First-principles data

crystal & space group & case & method & remark & result \\
\hline
Mo1 Si4 Ti3 & Pm & uniaxial ε_[010] = +3%, ε$_{⊥}$ = 0 & PET-MAD-S 1.6 (machine-learned potential) & - & energy relative to the unstrained cell 9.210 meV/atom; uniaxial stress, positive in tension 6.543 GPa \\
ZrSi2O6 & C222 & +3% shear strain between [001] and [100] & PBE & doubtful & hole mass (harmonic mean over directions) 3.106 m_e \\
Ni1 Si8 Ti7 & Cm & 12 GPa & PBE & - & lattice constant a 9.727 Å; lattice constant b 7.099 Å; lattice constant c 6.338 Å; density 4.693 g/cm³; mean distance to the nearest neighbour 2.415 Å; shortest distance from Si to its first shell of neighbours 2.340 Å \\
CdSbSnBr & Pmmn & - & PBE & - & density of states within about 0.2 eV of the Fermi level 0.268 states/eV per atom \\
Hf1 Pt1 S4 & P2/m & +0.75% biaxial strain parallel to (100) & PBE+D3(BJ) & - & computed band gap 0.6 eV \\
CuInSe2 & - & sheet, on the lattice of CuInTe2 & HSEsol & - & ionization energy 6.2 eV \\
MoTiS4 & P-3m1 & +3% biaxial strain in the (0001) plane, other dimensions held & PBE+D3(BJ) & - & energy relative to the unstrained cell 21.97 meV/atom; mean in-plane stress, positive in tension 6.598 GPa \\
SnCO4 & I-4 & - & MACE-MPA-0+D3(BJ) (machine-learned potential) & - & formation energy -1.4 eV per atom \\